Simulation summary

Na4Sr2SiP4(110) (Cc) by r²SCAN (remark: may be polar) → surface energy per unit area 0.5 J/m²
Sn3S4(100) (C2/m) by r2SCAN+rVV10 (remark: perhaps lowered by a distortion) → surface energy per unit area 0.3 J/m²
CuMnVO4(010) (Cmcm) by r2SCAN+U → surface energy per unit area 0.6 J/m²
Y4SiS3(001) (I4/mmm) by r²SCAN → surface energy per unit area 0.8 J/m²
POBr2F(110) (P21/c) by r2SCAN+rVV10 → surface energy per unit area 0.1 J/m²
CaAg2Te2 (P-3m1), (10-11) surface by r²SCAN → surface energy per unit area 0.2 J/m²
defect chalcopyrite HgGa2S4 (I-4), (101) surface by r2SCAN+rVV10 → surface energy per unit area 0.6 J/m²
MnIn3 (P42/mnm), (102) surface by r²SCAN → surface energy per unit area 0.7 J/m²